Simulation summary

compound; symmetry; theory; mean electronic dielectric constant ε_∞; directionally averaged long-wavelength refractive index
Mg3ZnGe2O8; Cm; DFT-PBEsol; 3.982; 1.996